DFT results

formula & theory & remark & standard deviation over sites of the filled Kohn-Sham defect level (charge -1) [eV] \\
\hline
substitutional hydrogen on an oxygen site (H_O) in amorphous InGaZnO4 & HSE06 (relaxed in HSE06) & a learned potential made the glass; not checked against measurements; leaves out levels buried in the valence band; some of its traps are shallow in r2SCAN, and may ionise in a larger cell & 0.34 \\